According to r2SCAN-L, a $\mathrm{As_{Te}}$ center (site 1 of 4) in Cd$_{7}$MgTe$_{8}$ [Fmm2, orthorhombic] (sublattice concentration 1/24) (remark: doubtful: it includes the strain energy of another functional's geometry) has a substitution energy E$_{sub}$ of 1.6 eV.
According to DFT-HSE06, S substituting for As (next to 4 Ga) in Ga5Al3N6As2 [P3m1] (1 in 6) has a substitution energy E$_{sub}$ of -2.4 eV.